Computed values

When the (10-10) face of FeCo5 (P-62m) (11.1 Å thick film) is calculated with EAM (force field), the surface energy σ is 2.21 J m⁻².
We ran HSE on copper replacing magnesium (site 2 of 2) in ordered Mg0.5Hg0.5S (Cm) (sublattice concentration 1/8) and found that its lattice parameter a is 4.123 angstrom, its lattice parameter b is 6.956 angstrom, its c is 7.103 angstrom, its mean dopant-site bond length (CN = 4) is 2.333 angstrom and its ΔV_atom/V_atom is -1.320 %.
We ran PBEsol+SOC on a (001) film of Pt6Ni2Al (about 8 Å thick (on the ordered crystal's own axes), with Pd for the outermost Pt) and found that its magnetic moment is 0.09 μ_B/atom.
When the (11-20) surface of KBiSTe (R3m) (8.6 Å film) is calculated with r²SCAN, the surface energy σ is 0.28 J m⁻².
We ran N12 on K8CaSe9 (Cm) (large pair separation) (remark: doubtful: it includes the strain energy of another functional's geometry) and found that its energy change ΔE on forming the pair from isolated defects is -0.644 eV.
We ran DFT-LDA on RhPtGe (F-43m) and found that its N(E) within ~0.2 eV of E_F is 0.369 states/eV per atom and its average Fermi velocity is 7.912 10⁵ m/s.
We ran r²SCAN on Ca substituting for Fe in FeSi2 (P4/mmm) (1 in 8) (remark: doubtful) and found that its lattice parameter a is 2.790 angstrom, its c is 5.170 angstrom, its mean dopant-site bond length (CN = 8) is 2.669 angstrom and its ΔV_atom/V_atom is 9.668 %.
We ran r²SCANh on a neutral vacancy on the antimony sublattice (site 1 of 2) in Al3As2Sb (Pm) (supercell of 48 atoms) (remark: doubtful) and found that its calculated max. energy gap near E_F is 0.810 eV.
We ran r²SCAN on a neutral vacancy on the aluminum sublattice (site 2 of 3) in ordered Ga0.125Al0.875As0.5Sb0.5 (R3) (supercell of 32 atoms) and found that its average outward displacement of the defect's nearest neighbors is -0.069 angstrom and its maximum host-atom displacement is 0.566 angstrom.
When neutral palladium on the zirconium site in Zr3Co2PdAl3 (P31m) (supercell of 27 atoms) is calculated with r²SCAN, the N(E) within ~0.4 eV of E_F is 0.626 states/eV per atom.
When Ta2NbW2Mo2 (Amm2) is calculated with r²SCAN, the D_calc is 14.49 g/cc, the average nearest-neighbor distance is 2.725 angstrom, the lattice parameter a is 3.201 angstrom, the lattice parameter b is 4.597 angstrom, the c is 31.60 angstrom and the average distance from Ta to its 8 nearest neighbors is 2.809 angstrom.
We ran r²SCAN on phosphorus replacing nitrogen (next to 4 Hf, 1 V and 1 W) in HfV2WN2 (P4mm) (x_P = 25%) and found that its N(E) within ~0.4 eV of E_F is 0.592 states/eV per atom.